{"compound": "thermal ALD of NiSi on Ni/Si-terminated NiSi(010) (axes b < a < c) from Ni(PF3)4, then Si2Cl6, then H2", "system": "doses: 10 Pa for 2 s then 100 Pa for 10 s then 100 Pa for 10 s, with 5 s purges", "method": "a mean-field microkinetic model on optB88-vdW//rev-vdW-DF2 (worse than guessing on published processes)", "remark": "this model missed its lab check; no growth of NiSi; that may be false, as this functional puts deposition too far uphill", "net Ni loading per cycle at T = 100 °C [atoms/nm²]": 0.00, "net Si loading per cycle at T = 100 °C [atoms/nm²]": 0.00, "net Ni loading per cycle at T = 200 °C [atoms/nm²]": 0.00, "net Si loading per cycle at T = 200 °C [atoms/nm²]": 0.00, "net Ni loading per cycle at T = 300 °C [atoms/nm²]": 0.00, "net Si loading per cycle at T = 300 °C [atoms/nm²]": 0.00}
{"compound": "thermal ALD recipe for Ni on Ni(111) (Ni(acac)2 dose, purge, Zn(C2H5)2 dose, purge)", "system": "doses: 10 Pa for 2 s then 100 Pa for 10 s, with 5 s purges, acac: acetylacetonate", "method": "a mean-field microkinetic model on rev-vdW-DF2 (worse than guessing on published processes)", "remark": "this model missed its lab check; may miss an oxide, with no Hubbard U; the model has no sink for the precursor's carbon, so any that stays limits growth; the cycles deposit an excess of the co-reactant's metal, with solid C favoured; the co-reactant alone keeps depositing its own metal; the outcome rests on a by-product's vapour pressure, which is very unsure", "net Ni loading per cycle at T = 100 °C [atoms/nm²]": 0.00}
{"compound": "thermal ALD of NiSi2 on its own Si-terminated (111) surface, NiCp(NO) then SiH3N(CH3)2", "system": "doses: 10 Pa for 2 s then 100 Pa for 10 s, with 5 s purges", "method": "a mean-field microkinetic model on r2SCAN+rVV10//rev-vdW-DF2 (worse than guessing on published processes)", "remark": "this model missed its lab check; growth from the precursor alone may be false; the model has no sink for the precursor's carbon, so any that stays limits growth; saturation is unsure, as dense layers rebuild the surface; no growth of NiSi2, with solid SiO2 favoured; that may be false, as this functional puts deposition too far uphill", "net Ni loading per cycle at T = 400 °C [atoms/nm²]": 0.00, "net Si loading per cycle at T = 400 °C [atoms/nm²]": 0.0073}
{"compound": "AB-type thermal ALD of Ni2Si (A = Ni(CO)4, B = SiH3CH3) on the Ni-terminated δ-Ni2Si(100) surface in the b < a < c cell setting", "system": "doses: 10 Pa for 2 s then 100 Pa for 10 s, with 5 s purges", "method": "a mean-field microkinetic model on RPBE//rev-vdW-DF2 (worse than guessing on published processes)", "remark": "this model missed its lab check; growth from the precursor alone may be false; the model has no sink for the precursor's carbon, so any that stays limits growth; saturation is unsure, as dense layers rebuild the surface; unlimited, CVD-like growth from an endless supply of gas, off the film's composition, with solid C favoured; the amount may depend on the film's assumed reach", "net Ni loading per cycle at T = 100 °C [atoms/nm²]": 88}